With r²SCAN+rVV10, we obtain for the reaction Sr-O + H2 → Sr-H + H-O of one molecule with one Sr-O bond in a-SrTiO3 (at one 2.54 Å bond picked for a low transition state, with the attacked Sr bonded to 7 O, and the leaving O to 1 Ti and 3 Sr at angles of 100°, 104° and 146° to the bond, at the transition state) (remark: a learned potential made the glass; other bonds change too; reducing the cations instead may be far more favourable; the attacked bond doesn't fully break) a Bader atomic charge Q of the attacked strontium centre of 1.62 e, a Bader effective charge of the departing O atom of -1.26 e, a Bader charge of the molecule-derived attacking H of -0.52 e and a net Bader charge on the transferring H of 0.41 e.